Computed values

When WTiS2Se2 (P-6m2) (-2.4% biaxial strain in the (0001) plane) is calculated with r2SCAN+D3(BJ), the cell volume per atom is 19.0 A^3/atom.
We ran DFT (r2SCAN) on ScSiO (R-3m, No. 166) (constrained to the YSiO lattice) and found that its optical transition energy (median) is 3.245 eV.
When In6GaP7 (R3, No. 146) is calculated with GW (G₀W₀@r2SCAN), the computed smallest valence-to-conduction band gap at the same k-point is 1.478 eV.
We ran DFT (r2SCAN) on BaTi2O5 (barium dititanate) (Pnma, No. 62) (uniaxial strain ∥ [010]: -0.8%) and found that its conduction-band effective mass is 1.98 mₑ.
When MgHgS2 (Cm) is calculated with DFT (PBEsol), the conduction-band effective mass is 0.16 mₑ.
When Sc3Al2N5 (I-4m2, No. 119) is calculated with MGGAC, the orientationally averaged effective hole mass (harmonic average) is 1.944 mₑ.
We ran DFT (PBEsol) on CaSnN2 (Pmmn, No. 59) and found that its Debye temperature from elastic wave velocities is 406.4 K.
When Fe4ZnGa3 (R-3m, No. 166) (uniaxial strain ∥ [1-100]: -0.8%) is calculated with DFT (PBEsol), the net spin moment is 0.51 μB/atom.
When SiGe7 (P-4m2) (at 6 GPa) is calculated with rSCAN, the orientationally averaged effective hole mass (harmonic average) is 0.119 mₑ.
We ran PET-OMat-S (machine-learned potential) on Ti3MnPd4 (P4/mmm, No. 123) and found that its cell volume per atom is 15.1 A^3/atom.
We ran DFT (PBEsol) on CrMn2Co (Fm-3m) (remark: doubtful) and found that its cell volume per atom is 11.2 A^3/atom.
When TaSeS (R3m, No. 160) (R3m site ordering, fraction of unlike pairs = 40%) is calculated with mBEEF, the density of states within about 0.4 eV of the Fermi energy is 0.629 states/eV per atom.
When MgPb3S2SeTe (I4mm, No. 107) is calculated with r2SCAN0, the computed smallest valence-to-conduction band gap at the same k-point is 2.155 eV and the optical transition energy (median) is 4.580 eV.
When CdI2-type hafnium ditelluride (shear strain of +3.6% between the [11-20] and [0001] directions) is calculated with r2SCAN+D3(BJ), the density of states within about 0.2 eV of the Fermi energy is 0.162 states/eV per atom, the average electron speed at the Fermi level is 3.647 10⁵ m/s, the strain energy Es is 1.643 meV/atom and the shearing stress (τ) is 0.487 GPa.
We ran r2SCAN+rVV10 on SnIn4Te7 (P-3m1, No. 164) and found that its cell volume per atom is 31.5 A^3/atom.
We ran r2SCAN+SOC on BaTaP2 (R-3m) and found that its ΔEf is -0.91 eV atom⁻¹.
When MoNi3 (P63/mmc) is calculated with TPSS, the density of states within about 0.2 eV of the Fermi energy is 1.053 states/eV per atom.
When chalcopyrite AgGaS2 (I-42d) (+1.6% biaxial strain in the (100) plane, other dimensions held) is calculated with MACE-MPA-0+D3(BJ) (machine-learned potential), the strain energy Es is 4.243 meV/atom and the mean biaxial stress (tension positive) is 1.925 GPa.
We ran rMS-RPBEl on VSn2 (Fddd, No. 70) (remark: doubtful: it includes the strain energy of another functional's geometry) and found that its ΔEf is -0.13 eV atom⁻¹.
We ran r2SCAN+D3(BJ) on C6H5IN2 (P-1, No. 2) and found that its cell volume per atom is 13.2 A^3/atom.
When In2ZrBr6 (R-3) is calculated with DSH, the computed smallest valence-to-conduction band gap at the same k-point is 3.585 eV.
We ran HISS on HfZr2VN4 (Cm, No. 8) (uniaxial strain ∥ [100]: -0.75%) and found that its net spin moment is 0.00 μB/atom.
When Ni7Mg (Fm-3m) (-1% biaxial strain in the (001) plane) is calculated with WC, the density of states within about 0.2 eV of the Fermi energy is 1.226 states/eV per atom, the electron spin polarization in an energy window around EF is -64.62 % and the max. atomic spin moment ms is 0.502 Bohr magnetons.
We ran DFT (PBEsol) on Cr3Al4 (I4/mmm, No. 139) and found that its a-axis lattice constant is 2.991 Å, its length of lattice vector c is 20.69 Å, its volumetric mass density is 4.736 g cm⁻³, its average nearest-neighbor distance ⟨dNN⟩ is 2.519 Å, its minimum first-shell distance around Cr is 2.430 Å and its longest Cr bond length in the first coordination shell is 2.640 Å.
We ran PET-OMat-S (machine-learned potential) on FePt6In (P4/mmm, No. 123) and found that its ΔEf is -0.29 eV atom⁻¹.
When In3BAs2Sb2 (P3m1, No. 156) is calculated with DFT (r2SCAN), the cell volume per atom is 28.1 A^3/atom.
When ScMnPt4 (F-43m, No. 216) is calculated with DFT (r2SCAN), the net spin moment is 0.78 μB/atom.
We ran CHGNet 0.3.0 (machine-learned potential) on Tl2WF6 (P-3m1, No. 164) and found that its cell volume per atom is 18.0 A^3/atom.
When unstrained SiO2 (cristobalite, P41212) is measured, the refractive index is 1.49 (at 589 nm, mean index). When unstrained SiO2 (α-quartz, P3121) is measured, the exciton binding energy is 0.6 eV (single crystal, approximate, absorption edge minus first exciton peak). When alpha-cristobalite silica (P41212, No. 92) (shear strain of +1.5% between the [001] and [110] directions) is calculated with HSE06+BSE, the binding energy E_bind of the lowest momentum-direct exciton is 1.373 eV and the refractive index at 589 nm including excitonic effects is 1.565.
We ran PET-OMAD-S (machine-learned potential) on Sr2GaTe4 (P21/m, No. 11) and found that its frequency of the lowest Γ-point optical mode (negative values denote imaginary frequencies) is 31.43 cm^-1.
When CdHgV2O6 (P1, No. 1) (P1 site ordering, fraction of unlike pairs = 100%) is calculated with DFT (PBEsol), the a-axis lattice constant is 3.559 Å, the lattice parameter b is 5.480 Å, the length of lattice vector c is 8.252 Å, the volumetric mass density is 5.611 g cm⁻³ and the average nearest-neighbor distance ⟨dNN⟩ is 1.832 Å.
We ran TASK on Rb2CaSe2O8 (R-3m) (-1.5% biaxial strain in the (0001) plane) and found that its computed smallest valence-to-conduction band gap at the same k-point is 5.926 eV.